PaCa$_{2}$Na$_{3}$O$_{6}$ (space group C2/m) by r2SCAN -> m$_{h}$* along [101] 3.3 m_e, effective hole mass parallel to b 3.5 m_e, m$_{h}$* along [10$\bar{1}$] 7.0 m_e
Rb4AuCl3 (space group Cmmm) by r²SCAN+rVV10 -> c-axis hole effective mass 1.1 m_e, effective hole mass parallel to b 28 m_e